Simulation summary

tetragonal CuHfPd₂ (space group P4/mmm) / PBEsol / electronic density of states near the Fermi level (within about 0.4 eV): 0.319 states/eV per atom
RhPt (space group P4/nmm), neutral Pt vacancy, 32-atom cell, Rh-rich / PBEsol / defect formation enthalpy ΔH_f: 1.4 eV
monoclinic MgNa₆Sn₂ (space group C2/m), (010) face, 10.9 Å thick layer / r²SCAN / average nearest-neighbor distance: 3.037 angstrom / distance between the top and bottom atomic planes of the slab: 8.507 angstrom / min. internuclear distance: 2.743 angstrom
orthorhombic As₂Cd₃CsPZn (space group Fmmm) / SevenNet-l3i5 (machine-learned potential) / volume per atom: 27 Å³ per atom
beta-AgGaO₂ / DD-RSH-CAM / theoretical widest DOS gap near the Fermi level E_F: 3.031 eV / theoretical energy gap between occupied and unoccupied states: 3.031 eV; vs experiment: band gap = 2.1 eV (β)
VFeGa (space group I4mm), (110) surface, 18.1 Å film / HSE03 / work function φ: 4.6 eV
defect chalcopyrite Ga₂MnS₄ / PBEsol / max. atomic spin moment m_s: 4.145 μ_B
orthorhombic Au₂PdTi (space group Pmmn), (100) face, 7.0 Å thick layer / WC / work function φ: 4.7 eV